DFT results

formula, system, method, remark, reaction energy for separately adsorbed reactants and products [eV]
the reaction CH2C(C)O* + O* → CHC(C)O* + OH* on Mo(321), -, optB88-vdW//rev-vdW-DF2, not checked against measurements, 0.39
the reaction Ru(chd)(CO)3* → Ru(CO)3* + chd* on Ru(0001), "chd: 1,3-cyclohexadiene", optB88-vdW//rev-vdW-DF2, this method puts whole depositions too far uphill, -0.60